Computed values

1. SrMgAu₂Ga₂ (P3̄m1, #164), (101̄0) slab, d_slab = 7.7 Å: hybrid DFT (HSE06) (remark: doubtful) D(E) averaged from about 0.2 eV below to about 0.2 eV above E_F 0.467 states/eV per atom
2. ZrMnZn₃Cu (R3m, #160): PET-OMat-S (machine-learned potential) polycrystalline transverse sound velocity 2.633 km/s, Debye characteristic temperature from elastic data 354.8 K
3. Pt₅NiAs (Pmmm, #47), Sb on the As site (Sb_As), 1 of 4 replaced: MACE-MPA-0 (machine-learned potential) substitutional energy 0.12 eV
4. HfZr₃Nb, slab model of the (010) surface, film thickness ~14 Å, plane indexed on the ordered lattice, Sc replacing the outermost Zr atoms: MS-B86bl work function φ 3.52 eV
5. Sc₃Pd₂Al₃Si (P6̄2m, #189), (101̄0) slab, d_slab = 18.4 Å: DFT-PBEsol specific surface energy 1.66 J m⁻²
6. Ge₃Bi₂Te₆ (P1, #1), Sb on the Ge site (Sb_Ge) (site 3 of 3), 1 of 9 replaced: r²SCAN+rVV10 (remark: doubtful) D(E) averaged from about 0.4 eV below to about 0.4 eV above E_F 0.398 states/eV per atom
7. BaSrZnP₂ (Cmc2₁, #36), (100) slab, d_slab = 4.2 Å: hybrid DFT (HSE06) ionization energy 2.80 eV
8. Pb2HgO2Cl2 (C2/m): sX-LDA calculated direct gap E_g,dir 3.241 eV
9. CaCu₂AlS₄ (I4̄2m, #121), Ge on the Al site (Ge_Al), 1 of 4 replaced: DFT (r2SCAN) D(E) averaged from about 0.4 eV below to about 0.4 eV above E_F 0.349 states/eV per atom
10. CdSnPSb (I212121), V substituting for Sn, 1 in 8: r²SCAN+rVV10 net spin magnetization integrated over the cell 1.021 μ_B, max. atomic spin moment m_s 1.549 μ_B
11. D022 VAl₃ (I4/mmm, #139), Ag on the Al site (Ag_Al) (site 1 of 2), 1 of 27 replaced: PET-MAD-S 1.6 (machine-learned potential) substitutional energy 1.42 eV
12. La6SnSb (P4/mmm), neutral Sb vacancy, 32-atom cell, from the pure elements: hybrid DFT (HSE06) (remark: doubtful: it includes the strain energy of another functional's geometry) defect formation energy 4.24 eV
13. AsOF (Pna21), Sn substituting for As, 1 in 8: DFT (LDA) calculated maximum bandgap in the neighbourhood of the Fermi energy 2.052 eV, calculated energy separation between the highest filled and lowest empty states 0.555 eV
14. elpasolite Rb₂NaCrF₆, (110) slab, d_slab = 11.9 Å: hybrid DFT (HSE06) avg. NN distance r_NN 2.131 Å, film thickness (nucleus to nucleus) 11.42 Å, shortest nearest-neighbor distance 1.858 Å
15. RbLiZnSe₂ (I4̄m2, #119), neutral missing Zn atom (v_Zn), 25-site supercell: PBEsol+D3(BJ) (remark: doubtful: the moment doesn't fit the electron count, so bands are partly filled on this k-mesh) net spin magnetization integrated over the cell 1.781 μ_B, max. atomic spin moment m_s 0.220 μ_B
16. Ga3AlN2As2 (P3m1), Se substituting for As (next to 1 Al and 3 Ga), 1 in 8: DFT (r2SCAN) D(E) averaged from about 0.4 eV below to about 0.4 eV above E_F 0.087 states/eV per atom
17. Zr₃Au₂Zn₄ (C2/m, #12), (001) slab, d_slab = 14.0 Å: r²SCAN+SOC (remark: doubtful: it includes the strain energy of another functional's geometry) specific surface energy 1.45 J m⁻²
18. CoNi₂B (Cmcm, #63): DFT-PBEsol average volume per atom 9.1 Å³/atom
19. Ru₃Pd₂Ni₃Ge₈ (Pm, #6), neutral antisite Ge on the Ni sublattice (Ge_Ni) (site 2 of 3), 32-site supercell: DFT-PBEsol D(E) averaged from about 0.4 eV below to about 0.4 eV above E_F 0.390 states/eV per atom
20. Cu₃In₇ (Im3̄m, #229), neutral antisite Cu on the In sublattice (Cu_In) (4-fold site), 40-atom supercell, Cu-rich conditions: DFT-PBEsol defect formation energy 0.66 eV
21. Na₂MgH₄Se₂O₁₀ (P1̄, #2), Ca on the Na site (Ca_Na), 1 of 4 replaced: SCAN+rVV10 calculated maximum bandgap in the neighbourhood of the Fermi energy 1.856 eV, calculated energy separation between the highest filled and lowest empty states 1.030 eV
22. Ru7Rh2Ni (P3m1), Co substituting for Ru (site 5 of 7), 14.3% Co: PBEsol+SOC D(E) averaged from about 0.4 eV below to about 0.4 eV above E_F 1.100 states/eV per atom, net spin magnetization integrated over the cell 1.876 μ_B, max. atomic spin moment m_s 1.432 μ_B, magnitude of the largest atomic orbital magnetic moment 0.078 μ_B
23. Rb₂CuAuCl₆ (I4/mmm, #139), (100) slab, d_slab = 10.5 Å: DFT (LDA) (remark: doubtful: it includes the strain energy of another functional's geometry) specific surface energy 0.26 J m⁻²
24. VCl2I (Amm2), neutral I-on-Cl antisite (site 2 of 3), 32-atom cell, from the pure elements: DFT (r2SCAN) (remark: doubtful: it includes the strain energy of another functional's geometry) defect formation energy 1.16 eV